Simulation summary

| compound | case | functional | remark | ¹¹⁵In NQCC (C_Q) [MHz] |
|---|---|---|---|---|
| amorphous InGaZnO4 of low density (5.24 g/cm³) | In atom (bonded to 6 O at 2.11 to 2.28 Å), defect-free, quenched sample 8 | HSE06 on r2SCAN geometries | such values missed their lab check, which had only other elements; a learned potential made the glass | -156 |